Calculated properties

Y2Cr4Co3C3 (yttrium chromium cobalt carbide) (space group C2/c) by r2SCAN => E_f -0.09 eV per atom
Ca2SnVO6 (calcium tin vanadium oxide) (space group P2_1/c) by r²SCAN+U => distance between the nearest vanadium and oxygen atoms 1.89 angstrom, distance between the nearest tin and oxygen atoms 2.04 angstrom, distance between the nearest calcium and oxygen atoms 2.31 angstrom